Computed values

Ga2TeS in R-3m, -0.5% (10-10) biaxial strain by revTPSS → density of states within about 0.2 eV of the Fermi level 0.431 states/eV per atom, mean Fermi velocity 8.276 10⁵ m/s
hexagonal Pd2Ge by WC → density of states within about 0.2 eV of the Fermi level 0.236 states/eV per atom
gray antimony (Sb) by PBEsol+D3(BJ) (remark: doubtful) → density of states within about 0.2 eV of the Fermi level 0.086 states/eV per atom
CaCu5-type LaNi5 in P6/mmm by GGA-PBEsol → density of states within about 0.2 eV of the Fermi level 1.061 states/eV per atom, spin polarisation near the Fermi level -21.23 %, largest spin moment on one atom 0.336 μB